According to r2SCAN+D3(BJ), an oxygen-for-aluminum substitution (O_Al) in C54 RuAl₂ (1 in every 16 substituted) has a computed gap between the highest occupied and lowest unoccupied levels of 0.000 eV.
At the WC level, a neutral In-on-As antisite (site 2 of 2) in In3P2As in Pm (24-atom cell) shows a computed gap between the highest occupied and lowest unoccupied levels of 0.000 eV.
At the DFT-PBEsol level, a ruthenium-for-zinc substitution (Ru_Zn) in stannite Cu₂ZnSiTe₄ in No. 121 (1 in every 5 substituted) (remark: doubtful: the moment doesn't fit the electron count, so bands are partly filled on this k-mesh) shows a computed gap between the highest occupied and lowest unoccupied levels of 0.000 eV.
At the DD-r2SCANH level, a Re dopant on a Sn site in Sr2SnO4 in P42/ncm, no. 138 (1 in every 4 substituted) shows a computed gap between the highest occupied and lowest unoccupied levels of 3.832 eV, a M_tot per cell of 3 μ_B and a largest local magnetic moment (spin contribution) of 1.779 μ_B.
According to DFT-PBEsol, MgCd₅S₂Te₄ in No. 156 has a computed gap between the highest occupied and lowest unoccupied levels of 0.175 eV.
According to DFT-HSE06, Nb substituting for V in VWMoMn in F-43m (1 in 8) has a computed gap between the highest occupied and lowest unoccupied levels of 0.095 eV.
According to DD-RSH-CAM, a molybdenum-for-vanadium substitution (Mo_V) in ScAgV₂O₇ in No. 5 (1 in every 6 substituted) has a computed gap between the highest occupied and lowest unoccupied levels of 3.105 eV, a M_tot per cell of 1 μ_B and a largest local magnetic moment (spin contribution) of 0.807 μ_B.
At the optB88-vdW level, a ruthenium-for-germanium substitution (Ru_Ge) in orthorhombic MgGeN₂ in No. 33 (1 in every 8 substituted) shows a computed gap between the highest occupied and lowest unoccupied levels of 0.837 eV.
At the SCAN0 level, a neutral Na vacancy in NaCaCoH6 in F-43m (36-atom cell) shows a computed gap between the highest occupied and lowest unoccupied levels of 3.706 eV, a M_tot per cell of 1 μ_B and a largest local magnetic moment (spin contribution) of 0.285 μ_B.
At the DFT-HSE06 level, a tellurium-for-selenium substitution (Te_Se) in a sheet of TaSe₂ (1 in every 24 substituted) shows a computed gap between the highest occupied and lowest unoccupied levels of 0.000 eV.
According to SCAN, In₂GaPAs₂ in No. 6 has a computed gap between the highest occupied and lowest unoccupied levels of 0.095 eV.
According to HSE12, a carbon-for-oxygen substitution (C_O) (6-fold site) in tetragonal perovskite SrHfO₃ (1 in every 18 substituted) has a computed gap between the highest occupied and lowest unoccupied levels of 2.290 eV, a M_tot per cell of 2 μ_B and a largest local magnetic moment (spin contribution) of 1.159 μ_B.
At the HSE12s level, a chromium-for-zirconium substitution (Cr_Zr) in reidite (ZrSiO₄) in No. 88 (1 in every 8 substituted) shows a computed gap between the highest occupied and lowest unoccupied levels of 1.595 eV, a M_tot per cell of 2 μ_B and a largest local magnetic moment (spin contribution) of 2.114 μ_B.
At the DFT-PBEsol level, SnGeSi4 in I-4m2 shows a computed gap between the highest occupied and lowest unoccupied levels of 0.182 eV.
According to DFT-HSE06, germanium at a substitutional site (Ge_Si) in Si in No. 206 (1 in every 64 substituted) (remark: doubtful) has a computed gap between the highest occupied and lowest unoccupied levels of 0.102 eV.
At the DFT-HSE06 level, Cd substituting for Al in In4AlSb5 in I-4 (1 in 4) shows a computed gap between the highest occupied and lowest unoccupied levels of 0.000 eV.
At the r2SCAN+D3(BJ) level, a bismuth-for-selenium substitution (Bi_Se) (next to 1 Sn and 2 Zr) in ZrSnS₂Se₂ in No. 12 (1 in every 8 substituted) shows a computed gap between the highest occupied and lowest unoccupied levels of 0.000 eV.
According to DFT-PBEsol, a tin-for-aluminum substitution (Sn_Al) (site 2 of 2) in In₃AlN₄ in No. 156 (with 25% tin) has a computed gap between the highest occupied and lowest unoccupied levels of 0.000 eV.
At the DFT-PBEsol level, an arsenic-for-oxygen substitution (As_O) in alpha-PbO2-type SnO₂ in No. 60 (1 in every 16 substituted) shows a computed gap between the highest occupied and lowest unoccupied levels of 0.000 eV.
According to DFT (LDA), a rhodium-for-copper substitution (Rh_Cu) in Cu₃N in No. 221 (1 in every 24 substituted) has a computed gap between the highest occupied and lowest unoccupied levels of 0.000 eV.
At the DFT-r2SCAN level, a neutral nitrogen vacancy defect (v_N) (site 8 of 8) in ZnN₆ in No. 5 (42-atom supercell) shows a computed gap between the highest occupied and lowest unoccupied levels of 1.278 eV.
At the DFT-HSE06 level, Na substituting for Mo in MgMoN2 in P63/mmc (1 in 8) (remark: doubtful: the moment doesn't fit the electron count, so bands are partly filled on this k-mesh) shows a computed gap between the highest occupied and lowest unoccupied levels of 0.000 eV, a M_tot per cell of 0.778 μ_B and a largest local magnetic moment (spin contribution) of 0.200 μ_B.
At the r2SCAN+rVV10 level, kesterite MgCu₂SnSe₄ shows a computed gap between the highest occupied and lowest unoccupied levels of 0.273 eV.
According to DFT-HSE06, Bi substituting for Te (next to 2 Cd and 2 Hg) in Cd4HgS3Te2 in Cm (1 in 6) has a computed gap between the highest occupied and lowest unoccupied levels of 0.000 eV.
According to WC, an indium-for-thallium substitution (In_Tl) in Na₂AgTlF₆ in No. 146 (1 in every 4 substituted) has a computed gap between the highest occupied and lowest unoccupied levels of 1.058 eV.
According to SCAN, a neutral molybdenum vacancy defect (v_Mo) (site 2 of 3) in WMo₃Se₅Te₃ in No. 6 (24-atom supercell) has a computed gap between the highest occupied and lowest unoccupied levels of 0.000 eV.
At the DD-r2SCANH level, Al substituting for Pb (site 3 of 3) in Pb4Hf3TiO12 in Pm (1 in 8) shows a computed gap between the highest occupied and lowest unoccupied levels of 2.378 eV, a M_tot per cell of 1 μ_B and a largest local magnetic moment (spin contribution) of 0.134 μ_B.
According to DFT-HSE06, Ir substituting for Cu in spinel GeCu2O4 in I41/amd (1 in 8) has a computed gap between the highest occupied and lowest unoccupied levels of 1.921 eV, a M_tot per cell of 0.000 μ_B and a largest local magnetic moment (spin contribution) of 0.764 μ_B.
According to DFT-HSE06, Sn substituting for Al (site 1 of 2) in Al2TaNbO8 in Cm (1 in 8) has a computed gap between the highest occupied and lowest unoccupied levels of 0.000 eV.
According to optB88-vdW, a selenium-for-tellurium substitution (Se_Te) (3-fold site) in sulphotsumoite (Bi₃Te₂S) (1 in every 16 substituted) has a computed gap between the highest occupied and lowest unoccupied levels of 0.000 eV.
At the DFT (LDA) level, Hg₂Zn₄SeTe₅ in No. 156 shows a computed gap between the highest occupied and lowest unoccupied levels of 0.000 eV.
At the BLYP level, a bismuth-for-tellurium substitution (Bi_Te) (site 1 of 7) in Cd₈SeTe₇ in No. 156 (1 in every 21 substituted) (remark: doubtful: the moment doesn't fit the electron count, so bands are partly filled on this k-mesh) shows a computed gap between the highest occupied and lowest unoccupied levels of 0.000 eV.